DFT results

GGA-PBE predicts that CdSb-type ZnAs(001) (11.5 Å thick film) has a mean nearest-neighbour (NN) spacing of 2.448 Å, a slab thickness d between the centres of the outermost atoms of 9.482 Å and a smallest interatomic separation of 2.404 Å. TPSS gives ordered K0.75Rb0.25H (space group Pm-3m) a calculated electronic band gap of 3.6 eV. LDA predicts that C-site B in Ti3C2Ge MAX phase (doped with 25% boron) (remark: doubtful: the average over energy may be far from the value at the Fermi level itself, and can even change the other way) has a density of electronic states g(E) within roughly 0.4 eV on either side of the Fermi level of 0.378 states/eV per atom. PET-OMat-S (machine-learned potential) predicts that a neutral missing N atom in BN (space group Cmc21) (N-rich chemical potentials, 32 atoms per supercell, biaxial ε_∥ = -3% in (10-10)) has a defect formation enthalpy ΔH_f of 5.2 eV. GGA-PBEsol gives ScInAlN3 (space group P3m1) a lattice parameter along the a axis of 3.119 Å, a lattice parameter c of 7.600 Å, a mass per unit volume of 5.933 g/cm^3, a mean nearest-neighbour (NN) spacing of 2.169 Å and a smallest interatomic separation of 2.108 Å. GGA-PBEsol gives AuAl(001) (space group Pnma) (12.5 Å thick film) a WF of 4.4 eV. GGA-PBE gives Bi2Sb2STe5 (space group Cm) (remark: doubtful: it includes the strain energy of another functional's geometry) an E_f of -0.1 eV atom⁻¹. GGA-PBEsol predicts that S-site O in MnS (space group R-3m) (1 out of 14) has a lattice parameter along the a axis of 3.544 Å, a lattice parameter c of 8.554 Å, an average distance from the impurity site to the 6 nearest atoms of 2.240 Å and a lattice volume change on a per-atom basis of -2.760 %. GGA-PBE gives Na2LaLuO4 (space group I-4m2) (remark: doubtful) a Poisson's ratio (Voigt–Reuss–Hill average) of 0.292, a transverse elastic wave velocity in the polycrystal of 2.744 km s⁻¹ and a Debye temperature from elastic constants of 372.7 K. LDA predicts that a neutral Si-on-Ni antisite in CoNi2Si6 (space group P-3m1) (36-atom cell) has a density of electronic states g(E) within roughly 0.4 eV on either side of the Fermi level of 0.279 states/eV per atom. r²SCAN predicts that Cs2PtC2 (space group P-3m1) has a calculated largest eigenvalue gap in the neighborhood of the Fermi level of 1.320 eV and a calculated energy gap between occupied and unoccupied states of 1.320 eV. PW91 gives a freestanding sheet of NbWS4 (space group Pm) (layer number N = 1) a calculated electronic band gap of 0.0 eV.